Calculated properties

SnCuAg₂ in P2₁/m, +2% (001) biaxial strain / r2SCAN / density of states within about 0.2 eV of the Fermi energy 0.245 states/eV per atom / half-trace of the in-plane stress tensor (compression negative) 1.264 GPa
hcp Ag / PBE / density of states within about 0.2 eV of the Fermi energy 0.288 states/eV per atom / ⟨v_F⟩ 12.97 10⁵ m/s / Voigt–Reuss–Hill shear modulus 29.46 GPa / polycrystalline Young's modulus (Hill) 79.87 GPa / single-crystal elastic constant C11 132.4 GPa / single-crystal elastic constant C12 78.93 GPa [observed: Ag (fcc, Fm-3m): shear modulus = 29 GPa, Young's modulus = 75.8 GPa (average)]
TiAl3O6 in R3 / vdW-DF-cx / density of states within about 0.2 eV of the Fermi energy 0.467 states/eV per atom / spin polarisation in the vicinity of the Fermi level 100 % / maximum local spin moment 0.853 μ_B
Sn2GeSi in R3m, -2% uniaxial strain along [0001] / PBEsol / density of states within about 0.2 eV of the Fermi energy 0.187 states/eV per atom / strain-induced change in total energy 3.061 meV atom⁻¹ / applied uniaxial stress (σ > 0 for tension) -1.660 GPa
MnFePd6 in P4/mmm / WC / density of states within about 0.2 eV of the Fermi energy 0.733 states/eV per atom / spin polarisation in the vicinity of the Fermi level -8.62 % / maximum local spin moment 3.739 μ_B
WInO₃ in Pm3̄m / PBEsol (remark: doubtful) / density of states within about 0.2 eV of the Fermi energy 0.240 states/eV per atom
Pt₂TiSe₆ in P3̄m1, +1.2% [11̄00] uniaxial strain / LDA / density of states within about 0.2 eV of the Fermi energy 0.268 states/eV per atom
Mo₃W₂Nb in Cmm2, (010)-plane biaxial strain: +3%, cell clamped out of plane / PBE / density of states within about 0.2 eV of the Fermi energy 0.538 states/eV per atom / strain-induced change in total energy 48.71 meV atom⁻¹ / half-trace of the in-plane stress tensor (compression negative) 15.19 GPa